Calculated properties

Compound  Space group  Theory  Remark  ΔH_f [eV/atom]
monoclinic Sc2AlNbO7  Cm, No. 8  LDA  doubtful: it includes the strain energy of another functional's geometry  -3.54